- SOCl2 adsorbed on hydroxylated monoclinic ZrO2(-111), with 4.5 bridging OH per nm², coverage 0.75 per nm², intact: r²SCAN+rVV10 (remark: at best metastable, as a reacted form is lower in r2SCAN+rVV10) shortest adsorbate–surface O–Zr distance 2.44 Å, shortest H···Cl hydrogen-bond distance (surface O-H donor) 2.52 Å, maximum change in S–Cl bond length upon adsorption 0.041 Å, maximum change in S–O bond length upon adsorption 0.024 Å